Simulation summary

When lithium in an interstitial position complexed with strontium incorporated on the hafnium sublattice in m-hafnium oxide (net spin moment: 1 μB for charge 0, 0 μB for charge -1, metastable defect configuration for charge -1) is calculated with r²SCAN (remark: one charge is never the lowest (negative U); such barriers missed their lab check, and real ones can be far lower), the classical capture barrier from the configuration-coordinate curves (electron capture at charge 0) is 1.24 eV. When bismuth incorporated on the indium sublattice in InP (indium phosphide) (spin magnetic moments of 0 and 1 μB in charge states +2 and +1, respectively) is calculated with r²SCAN (remark: from an extrapolated curve; such barriers missed their lab check, and real ones can be far lower), the classical capture barrier from the configuration-coordinate curves (electron capture at charge +2) is 0.79 eV.